Calculated properties

## bare (111) face of copper, reaction C7H5O2* → C7H5O* + O* at a full inhibitor layer of benzoic acid (bound by PhCOOH → C7H5O2* + ½ H2; 5.4 per nm²), 1.48 nm² of surface per supercell
r2SCAN+rVV10 results
remark: other bonds change too
q_Bader of the reacting Cu atom at the transition state: 0.30 e
q_Bader of the reacting O atom at the transition state: -0.96 e
q_Bader of the reacting C atom at the transition state: 0.84 e